Simulation summary

a single Au adatom on Al(100) | r2SCAN+rVV10 | d(ad–Al), shortest, most stable site 2.47 Å | vertical distance above the outermost atom of the clean surface, at the minimum-energy site 0.70 Å | Hirshfeld spin moment (absolute value) of the adsorbed atom at its global-minimum adsorption site 0.00 Bohr magnetons